Relaxed structures from a DFT study of C on Si's site next to interstitial N in Si (Fd-3m)

They can include metastable forms and reference structures, such as a clean host or a free molecule. Learned potentials proposed many of the starting structures, and made any amorphous part.

A periodic cell (CNSi215, charge -1), relaxed in HSE06:
217
Lattice="16.3327 0 0 0 0 16.3327 0 -16.3327 0" pbc="T T T"
Si 0.844 -15.912 0.517
Si 6.128 -15.656 0.679
Si 3.379 -12.941 0.688
Si 8.847 -12.926 0.684
Si 0.666 -10.223 0.695
Si 6.122 -10.207 0.684
Si 11.547 -10.188 0.691
Si 3.399 -7.49 0.684
Si 8.86 -7.483 0.682
Si 14.291 -7.48 0.687
Si 0.684 -4.753 0.676
Si 6.166 -4.801 0.675
Si 11.591 -4.732 0.684
Si 3.503 -2.142 0.652
Si 8.865 -2.034 0.688
Si 11.648 -15.634 0.771
Si 14.231 -12.969 0.82
Si 14.346 -1.897 0.755
N 16.028 -15.618 1.661
Si 4.762 -14.291 2.037
Si 10.212 -14.277 2.049
Si 7.487 -11.565 2.045
Si 4.743 -8.864 2.048
Si 2.038 -6.118 2.04
Si 7.518 -6.13 2.049
Si 12.938 -6.106 2.046
Si 4.82 -3.463 2.04
Si 15.667 -3.366 2.027
Si 2.178 -0.784 1.976
Si 7.492 -0.678 2.044
Si 1.956 -11.638 2.062
Si 12.88 -11.535 2.064
Si 10.203 -8.834 2.051
Si 15.643 -8.848 2.05
Si 10.266 -3.345 2.053
Si 13.146 -0.426 2.276
Si 15.245 -14.432 2.449
Si 0.606 -1.897 3.347
Si 3.391 -15.658 3.374
Si 8.854 -15.648 3.406
Si 11.603 -12.973 3.428
Si 6.122 -12.93 3.399
Si 3.358 -10.248 3.394
Si 8.859 -10.218 3.409
Si 14.275 -10.2 3.418
Si 0.674 -7.48 3.402
Si 6.115 -7.483 3.401
Si 11.57 -7.47 3.404
Si 3.369 -4.728 3.402
Si 8.878 -4.731 3.399
Si 14.3 -4.729 3.393
Si 6.125 -2.042 3.399
Si 11.653 -1.947 3.402
Si 0.542 -12.97 3.463
C 14.123 -15.579 3.572
Si 15.418 -0.427 4.548
Si 13.01 -14.453 4.683
Si 2.011 -14.293 4.741
Si 1.969 -3.318 4.724
Si 7.484 -14.289 4.762
Si 4.751 -11.575 4.759
Si 10.226 -11.592 4.775
Si 15.629 -11.536 4.813
Si 2.03 -8.852 4.76
Si 7.484 -8.85 4.765
Si 12.923 -8.832 4.771
Si 4.741 -6.108 4.757
Si 10.21 -6.112 4.766
Si 15.648 -6.106 4.756
Si 7.488 -3.398 4.761
Si 12.931 -3.378 4.763
Si 4.752 -0.671 4.751
Si 10.212 -0.68 4.771
Si 0.59 -15.634 6.045
Si 14.291 -1.947 6.041
Si 6.121 -15.654 6.118
Si 11.572 -15.651 6.121
Si 14.266 -12.973 6.091
Si 3.388 -12.945 6.107
Si 8.839 -12.927 6.131
Si 0.67 -10.189 6.145
Si 6.114 -10.209 6.121
Si 11.565 -10.204 6.129
Si 3.394 -7.485 6.116
Si 8.844 -7.48 6.122
Si 14.29 -7.47 6.123
Si 6.118 -4.76 6.116
Si 11.573 -4.75 6.121
Si 0.677 -4.732 6.102
Si 3.38 -2.03 6.104
Si 8.847 -2.042 6.122
Si 15.641 -3.345 7.428
Si 1.982 -0.668 7.426
Si 4.754 -14.292 7.476
Si 10.214 -14.282 7.48
Si 15.645 -14.277 7.481
Si 2.038 -11.573 7.478
Si 7.475 -11.567 7.49
Si 12.918 -11.592 7.468
Si 4.756 -8.845 7.483
Si 10.204 -8.842 7.489
Si 15.643 -8.835 7.49
Si 2.031 -6.111 7.466
Si 7.48 -6.12 7.483
Si 12.928 -6.112 7.484
Si 4.752 -3.392 7.468
Si 10.208 -3.4 7.486
Si 7.488 -0.677 7.479
Si 12.923 -0.679 7.482
Si 3.37 -15.654 8.812
Si 8.856 -15.652 8.838
Si 14.288 -15.648 8.84
Si 0.677 -12.926 8.847
Si 6.116 -12.936 8.847
Si 3.399 -10.215 8.843
Si 14.285 -10.218 8.834
Si 0.679 -7.483 8.833
Si 6.123 -7.487 8.844
Si 11.571 -7.48 8.849
Si 3.403 -4.764 8.831
Si 8.848 -4.762 8.846
Si 14.294 -4.731 8.816
Si 0.673 -2.034 8.828
Si 6.125 -2.041 8.833
Si 11.571 -2.042 8.846
Si 11.563 -12.927 8.855
Si 8.843 -10.207 8.851
Si 2.037 -14.293 10.203
Si 7.493 -14.293 10.201
Si 12.932 -14.289 10.21
Si 4.756 -11.575 10.213
Si 10.204 -11.567 10.219
Si 15.649 -11.565 10.207
Si 2.036 -8.849 10.199
Si 7.483 -8.847 10.211
Si 12.929 -8.85 10.21
Si 4.762 -6.124 10.202
Si 10.211 -6.12 10.213
Si 15.645 -6.131 10.175
Si 2.038 -3.405 10.187
Si 7.488 -3.397 10.205
Si 12.933 -3.398 10.206
Si 4.757 -0.679 10.181
Si 10.215 -0.677 10.206
Si 15.649 -0.678 10.202
Si 0.686 -4.802 11.527
Si 3.413 -2.049 11.545
Si 0.682 -15.656 11.567
Si 6.136 -15.66 11.558
Si 11.576 -15.654 11.573
Si 3.394 -12.938 11.578
Si 8.847 -12.936 11.578
Si 14.295 -12.93 11.572
Si 0.677 -10.206 11.572
Si 6.124 -10.216 11.57
Si 11.573 -10.209 11.58
Si 3.407 -7.498 11.559
Si 8.85 -7.487 11.571
Si 14.292 -7.483 11.578
Si 6.131 -4.767 11.563
Si 11.578 -4.759 11.575
Si 8.861 -2.041 11.569
Si 14.295 -2.042 11.569
Si 4.772 -14.306 12.921
Si 10.219 -14.292 12.94
Si 15.657 -14.291 12.932
Si 2.026 -11.574 12.943
Si 7.481 -11.576 12.938
Si 12.935 -11.575 12.943
Si 4.764 -8.856 12.93
Si 10.21 -8.845 12.938
Si 2.044 -6.144 12.917
Si 7.492 -6.124 12.931
Si 15.653 -3.465 12.872
Si 4.772 -3.407 12.922
Si 10.226 -3.392 12.942
Si 2.053 -0.699 12.907
Si 7.513 -0.679 12.937
Si 12.943 -0.671 12.942
Si 15.645 -8.864 12.951
Si 12.937 -6.108 12.952
Si 0.708 -2.143 14.19
Si 3.417 -15.674 14.276
Si 8.882 -15.654 14.324
Si 14.32 -15.658 14.303
Si 0.673 -12.941 14.315
Si 6.116 -12.938 14.3
Si 11.588 -12.945 14.307
Si 3.398 -10.213 14.296
Si 8.851 -10.215 14.295
Si 14.299 -10.248 14.336
Si 0.677 -7.49 14.295
Si 6.134 -7.498 14.287
Si 11.578 -7.485 14.299
Si 3.419 -4.791 14.275
Si 8.863 -4.764 14.291
Si 14.292 -4.729 14.324
Si 6.148 -2.049 14.281
Si 11.59 -2.031 14.314
Si 15.719 -0.785 15.516
Si 2.061 -14.312 15.633
Si 4.777 -6.144 15.65
Si 2.065 -3.433 15.628
Si 4.787 -0.699 15.64
Si 7.491 -14.293 15.657
Si 12.954 -14.293 15.683
Si 4.751 -11.574 15.668
Si 10.216 -11.573 15.656
Si 15.631 -11.638 15.738
Si 2.032 -8.858 15.662
Si 12.933 -8.852 15.663
Si 7.494 -8.849 15.657
Si 10.228 -6.112 15.662
Si 15.654 -6.118 15.656
Si 7.507 -3.405 15.656
Si 12.97 -3.318 15.725
Si 10.268 -0.668 15.712

A periodic cell (CNSi215, charge +1), relaxed in HSE06:
217
Lattice="16.3327 0 0 0 0 16.3327 0 -16.3327 0" pbc="T T T"
Si 14.284 -12.987 0.624
Si 0.664 -15.662 0.652
Si 6.121 -15.652 0.677
Si 11.579 -15.668 0.66
Si 3.396 -12.935 0.673
Si 8.855 -12.933 0.682
Si 0.669 -10.229 0.667
Si 6.125 -10.213 0.681
Si 11.578 -10.215 0.684
Si 3.393 -7.494 0.69
Si 8.852 -7.495 0.69
Si 14.298 -7.467 0.663
Si 0.682 -4.761 0.681
Si 6.116 -4.772 0.708
Si 11.578 -4.769 0.676
Si 3.42 -2.037 0.699
Si 8.838 -2.049 0.692
Si 14.296 -2.046 0.67
Si 4.761 -14.292 2.037
Si 10.228 -14.295 2.032
Si 15.649 -14.301 2.026
Si 2.039 -11.569 2.037
Si 7.491 -11.571 2.04
Si 12.942 -11.597 2.023
Si 10.217 -8.854 2.049
Si 4.767 -8.848 2.044
Si 15.652 -8.844 2.04
Si 12.937 -6.126 2.045
Si 10.22 -3.401 2.042
Si 15.652 -3.402 2.042
Si 2.026 -0.683 2.03
Si 12.939 -0.684 2.036
Si 2.032 -6.126 2.051
Si 7.496 -6.129 2.054
Si 4.759 -3.405 2.066
Si 7.486 -0.678 2.055
Si 3.389 -15.65 3.39
Si 8.878 -15.655 3.41
Si 14.295 -15.655 3.402
Si 0.673 -12.929 3.392
Si 6.129 -12.931 3.398
Si 11.581 -12.937 3.407
Si 3.402 -10.206 3.401
Si 8.85 -10.21 3.405
Si 14.292 -10.217 3.412
Si 0.669 -7.472 3.425
Si 6.125 -7.486 3.408
Si 11.578 -7.489 3.41
Si 3.384 -4.761 3.421
Si 8.862 -4.764 3.408
Si 14.293 -4.76 3.411
Si 0.674 -2.039 3.406
Si 6.115 -2.038 3.417
Si 11.582 -2.04 3.407
Si 2.041 -14.28 4.751
Si 7.503 -14.289 4.754
Si 12.942 -14.299 4.777
Si 4.77 -11.563 4.758
Si 10.219 -11.566 4.762
Si 15.652 -11.591 4.786
Si 2.039 -8.842 4.764
Si 7.491 -8.845 4.766
Si 12.942 -8.827 4.792
Si 4.759 -6.124 4.766
Si 10.223 -6.126 4.775
Si 15.65 -6.089 4.807
Si 2.022 -3.393 4.786
Si 7.488 -3.4 4.757
Si 12.937 -3.399 4.774
Si 4.738 -0.674 4.769
Si 10.248 -0.678 4.793
Si 15.654 -0.677 4.772
Si 0.692 -15.641 6.118
Si 6.122 -15.643 6.102
Si 3.401 -12.917 6.113
Si 8.862 -12.929 6.124
Si 0.673 -10.196 6.124
Si 6.129 -10.203 6.127
Si 11.581 -10.211 6.133
Si 3.396 -7.478 6.13
Si 8.855 -7.487 6.129
Si 6.128 -4.763 6.119
Si 11.575 -4.751 6.141
Si 3.382 -2.039 6.147
Si 8.837 -2.03 6.111
Si 14.294 -2.037 6.14
Si 11.627 -15.658 6.183
Si 14.303 -12.975 6.17
Si 14.284 -7.429 6.183
Si 0.661 -4.708 6.198
Si 4.783 -14.266 7.461
Si 10.221 -14.294 7.49
Si 2.041 -11.556 7.476
Si 7.503 -11.559 7.484
Si 12.942 -11.582 7.494
Si 4.761 -8.842 7.487
Si 10.228 -8.837 7.49
Si 15.649 -8.831 7.496
Si 2.035 -6.11 7.495
Si 7.484 -6.127 7.483
Si 4.769 -3.397 7.477
Si 10.176 -3.403 7.465
Si 7.47 -0.672 7.466
Si 2.041 -0.639 7.508
Si 15.675 -14.357 7.552
Si 12.94 -6.025 7.582
Si 15.649 -3.295 7.593
Si 13.013 -0.692 7.577
Si 3.443 -15.63 8.825
Si 8.807 -15.628 8.823
Si 0.692 -12.923 8.836
Si 6.122 -12.906 8.838
Si 3.39 -10.195 8.846
Si 6.121 -7.482 8.848
Si 8.836 -4.762 8.845
Si 3.388 -4.729 8.836
Si 6.126 -2.038 8.838
Si 11.495 -2.007 8.811
Si 11.627 -12.988 8.853
Si 8.878 -10.215 8.85
Si 14.295 -10.207 8.85
Si 0.664 -7.457 8.858
Si 11.579 -7.465 8.863
Si 14.522 -15.845 9.04
Si 14.271 -4.586 9.018
Si 0.612 -1.831 8.98
C 15.831 -0.618 10.146
Si 13.013 -14.381 10.22
Si 2.041 -14.313 10.167
Si 7.47 -14.271 10.2
Si 4.738 -11.574 10.202
Si 10.248 -11.598 10.206
Si 15.654 -11.577 10.205
Si 7.486 -8.86 10.206
Si 2.026 -8.835 10.211
Si 12.939 -8.84 10.212
Si 4.749 -6.11 10.206
Si 10.187 -6.128 10.208
Si 15.648 -6.081 10.236
Si 7.475 -3.404 10.205
Si 2.034 -3.332 10.199
Si 4.777 -0.671 10.199
Si 10.142 -0.655 10.183
Si 12.731 -3.214 10.37
Si 15.056 -1.815 11.343
Si 0.612 -15.784 11.359
N 13.374 -1.909 11.437
Si 11.495 -15.615 11.535
Si 0.79 -4.8 11.549
Si 6.126 -15.643 11.566
Si 3.382 -12.952 11.567
Si 8.837 -12.916 11.558
Si 14.294 -12.945 11.565
Si 0.674 -10.211 11.567
Si 6.115 -10.222 11.565
Si 11.582 -10.211 11.568
Si 3.42 -7.503 11.565
Si 8.838 -7.497 11.577
Si 14.296 -7.475 11.574
Si 6.124 -4.771 11.569
Si 11.505 -4.776 11.617
Si 3.436 -2.042 11.57
Si 8.823 -2.04 11.568
Si 12.731 -0.842 12.742
Si 15.649 -14.398 12.823
Si 4.769 -14.282 12.925
Si 10.177 -14.27 12.931
Si 2.022 -11.591 12.921
Si 7.488 -11.562 12.928
Si 12.937 -11.579 12.927
Si 4.759 -8.871 12.932
Si 10.22 -8.847 12.929
Si 15.652 -8.847 12.93
Si 2.091 -6.155 12.95
Si 7.464 -6.149 12.936
Si 12.932 -6.111 12.926
Si 4.779 -3.41 12.937
Si 15.859 -3.393 12.921
Si 2.035 -0.671 12.86
Si 7.475 -0.677 12.932
Si 10.126 -3.432 12.96
Si 14.271 -15.823 14.114
Si 0.661 -13.002 14.236
Si 14.302 -4.693 14.221
Si 3.388 -15.641 14.257
Si 8.836 -15.65 14.29
Si 6.128 -12.924 14.291
Si 11.575 -12.945 14.279
Si 3.384 -10.226 14.289
Si 8.862 -10.213 14.292
Si 14.293 -10.216 14.288
Si 0.682 -7.486 14.289
Si 6.116 -7.513 14.3
Si 11.578 -7.481 14.297
Si 3.433 -4.777 14.305
Si 8.796 -4.793 14.321
Si 11.505 -2.088 14.304
Si 0.79 -2.021 14.328
Si 6.124 -2.041 14.299
Si 12.94 -14.387 15.553
Si 2.035 -14.3 15.638
Si 15.65 -11.612 15.617
Si 15.656 -6.085 15.613
Si 12.932 -3.398 15.639
Si 4.749 -0.678 15.638
Si 15.648 -0.708 15.609
Si 7.484 -14.288 15.655
Si 4.759 -11.571 15.651
Si 10.223 -11.58 15.654
Si 2.032 -8.855 15.654
Si 7.496 -8.859 15.657
Si 12.937 -8.85 15.654
Si 4.773 -6.143 15.671
Si 10.205 -6.131 15.659
Si 2.091 -3.422 15.683
Si 7.463 -3.408 15.677
Si 10.187 -0.68 15.656

A periodic cell (CNSi215, charge -1), relaxed in HSE06:
217
Lattice="16.3327 0 0 0 0 16.3327 0 -16.3327 0" pbc="T T T"
Si 0.641 -15.675 0.624
Si 14.27 -12.975 0.636
Si 6.118 -15.655 0.674
Si 11.588 -15.651 0.654
Si 3.387 -12.942 0.665
Si 8.857 -12.935 0.681
Si 0.667 -10.227 0.67
Si 6.123 -10.216 0.678
Si 11.58 -10.214 0.685
Si 3.392 -7.495 0.687
Si 8.853 -7.495 0.688
Si 14.304 -7.465 0.66
Si 0.685 -4.761 0.676
Si 6.116 -4.771 0.705
Si 11.585 -4.765 0.665
Si 3.422 -2.041 0.7
Si 8.841 -2.044 0.689
Si 14.294 -2.042 0.65
Si 4.757 -14.294 2.033
Si 10.231 -14.299 2.033
Si 15.646 -14.303 2.015
Si 2.038 -11.573 2.034
Si 7.491 -11.574 2.039
Si 12.946 -11.585 2.034
Si 4.765 -8.85 2.041
Si 10.218 -8.853 2.049
Si 15.652 -8.842 2.043
Si 2.031 -6.126 2.049
Si 12.938 -6.125 2.04
Si 10.224 -3.401 2.036
Si 15.647 -3.399 2.03
Si 2.014 -0.681 2.016
Si 12.938 -0.683 2.025
Si 7.497 -6.128 2.052
Si 4.763 -3.403 2.068
Si 7.487 -0.678 2.054
Si 3.383 -15.654 3.381
Si 8.879 -15.654 3.412
Si 14.296 -15.658 3.397
Si 0.672 -12.938 3.386
Si 6.127 -12.935 3.397
Si 11.583 -12.937 3.408
Si 3.4 -10.209 3.4
Si 8.85 -10.212 3.405
Si 14.293 -10.208 3.421
Si 0.669 -7.471 3.426
Si 6.125 -7.487 3.407
Si 11.58 -7.487 3.41
Si 3.384 -4.76 3.42
Si 8.866 -4.763 3.407
Si 14.294 -4.757 3.407
Si 0.67 -2.039 3.401
Si 6.123 -2.038 3.417
Si 11.584 -2.039 3.402
Si 2.039 -14.286 4.751
Si 7.502 -14.291 4.756
Si 12.945 -14.301 4.777
Si 4.769 -11.566 4.76
Si 10.221 -11.568 4.764
Si 15.653 -11.593 4.781
Si 2.04 -8.843 4.765
Si 7.491 -8.846 4.767
Si 12.945 -8.821 4.8
Si 4.76 -6.123 4.766
Si 10.227 -6.123 4.777
Si 15.651 -6.086 4.807
Si 2.021 -3.393 4.785
Si 7.495 -3.4 4.761
Si 12.938 -3.397 4.773
Si 4.739 -0.677 4.758
Si 10.252 -0.678 4.794
Si 15.653 -0.678 4.775
Si 0.698 -15.649 6.124
Si 6.117 -15.645 6.098
Si 3.4 -12.922 6.114
Si 8.864 -12.932 6.127
Si 0.675 -10.202 6.123
Si 6.13 -10.206 6.128
Si 11.584 -10.213 6.136
Si 3.396 -7.478 6.132
Si 8.857 -7.488 6.13
Si 6.13 -4.763 6.121
Si 11.579 -4.751 6.146
Si 3.387 -2.035 6.14
Si 8.846 -2.033 6.118
Si 14.294 -2.041 6.145
Si 11.635 -15.664 6.188
Si 14.311 -12.978 6.169
Si 14.283 -7.422 6.189
Si 0.657 -4.705 6.199
Si 4.777 -14.276 7.465
Si 10.226 -14.298 7.491
Si 2.039 -11.562 7.479
Si 7.502 -11.563 7.487
Si 12.944 -11.589 7.495
Si 4.761 -8.844 7.489
Si 10.23 -8.839 7.495
Si 15.65 -8.835 7.492
Si 2.035 -6.108 7.495
Si 7.488 -6.127 7.485
Si 4.765 -3.4 7.476
Si 10.191 -3.398 7.478
Si 2.037 -0.666 7.512
Si 7.467 -0.675 7.463
Si 15.676 -14.36 7.553
Si 12.949 -6.018 7.595
Si 15.647 -3.3 7.6
Si 13.02 -0.692 7.588
Si 3.429 -15.635 8.823
Si 8.807 -15.634 8.821
Si 0.7 -12.935 8.843
Si 6.119 -12.913 8.84
Si 3.39 -10.199 8.847
Si 14.297 -10.21 8.849
Si 6.122 -7.481 8.849
Si 8.841 -4.761 8.848
Si 3.376 -4.72 8.843
Si 6.122 -2.039 8.838
Si 11.516 -2.015 8.834
Si 11.64 -13.003 8.862
Si 8.88 -10.22 8.853
Si 0.662 -7.46 8.855
Si 11.58 -7.463 8.865
Si 14.562 -15.869 9.043
Si 14.264 -4.578 9.032
Si 0.575 -1.813 8.984
C 15.855 -0.61 10.094
Si 13.029 -14.404 10.224
Si 2.029 -14.335 10.188
Si 7.472 -14.275 10.203
Si 4.74 -11.576 10.206
Si 10.254 -11.606 10.207
Si 15.653 -11.585 10.203
Si 7.491 -8.859 10.208
Si 2.027 -8.837 10.21
Si 12.94 -8.843 10.213
Si 4.745 -6.108 10.202
Si 10.199 -6.117 10.216
Si 15.651 -6.083 10.229
Si 7.475 -3.403 10.205
Si 2.006 -3.329 10.197
Si 4.765 -0.675 10.198
Si 10.147 -0.653 10.177
Si 12.797 -3.175 10.405
Si 0.554 -15.81 11.357
Si 11.486 -15.619 11.54
N 13.393 -1.891 11.465
Si 6.12 -15.647 11.563
Si 3.376 -12.956 11.559
Si 8.842 -12.921 11.564
Si 14.293 -12.946 11.57
Si 0.672 -10.214 11.565
Si 6.122 -10.226 11.565
Si 11.582 -10.214 11.571
Si 3.428 -7.511 11.567
Si 8.843 -7.491 11.576
Si 14.295 -7.47 11.572
Si 0.78 -4.812 11.557
Si 6.119 -4.77 11.569
Si 11.524 -4.752 11.606
Si 3.416 -2.04 11.57
Si 8.829 -2.04 11.567
Si 15.084 -1.45 11.675
Si 12.719 -0.848 12.735
Si 15.637 -14.407 12.821
Si 15.835 -3.381 12.848
Si 4.758 -14.288 12.923
Si 10.184 -14.269 12.937
Si 2.015 -11.598 12.921
Si 7.489 -11.567 12.928
Si 12.933 -11.584 12.93
Si 4.763 -8.881 12.93
Si 10.22 -8.846 12.929
Si 15.65 -8.845 12.929
Si 2.096 -6.159 12.936
Si 7.458 -6.151 12.934
Si 12.935 -6.1 12.926
Si 4.768 -3.406 12.932
Si 1.995 -0.682 12.857
Si 7.475 -0.677 12.93
Si 10.127 -3.44 12.961
Si 14.258 -15.875 14.042
Si 3.368 -15.655 14.243
Si 0.638 -12.999 14.231
Si 14.331 -4.682 14.196
Si 8.838 -15.65 14.29
Si 11.588 -12.956 14.298
Si 6.123 -12.93 14.287
Si 3.379 -10.231 14.284
Si 8.863 -10.215 14.292
Si 14.293 -10.218 14.288
Si 0.684 -7.481 14.284
Si 6.114 -7.518 14.298
Si 11.583 -7.477 14.291
Si 3.43 -4.78 14.303
Si 8.792 -4.797 14.316
Si 0.769 -2.079 14.303
Si 11.492 -2.082 14.297
Si 6.119 -2.042 14.295
Si 12.979 -14.394 15.553
Si 2.022 -14.302 15.625
Si 4.755 -11.575 15.648
Si 15.646 -11.609 15.628
Si 15.651 -6.079 15.606
Si 12.936 -3.401 15.615
Si 4.741 -0.676 15.633
Si 15.642 -0.727 15.558
Si 7.483 -14.289 15.654
Si 10.228 -11.582 15.65
Si 2.03 -8.855 15.651
Si 7.495 -8.861 15.655
Si 12.939 -8.847 15.653
Si 4.773 -6.143 15.666
Si 10.206 -6.131 15.655
Si 2.094 -3.418 15.682
Si 7.464 -3.406 15.673
Si 10.192 -0.675 15.659
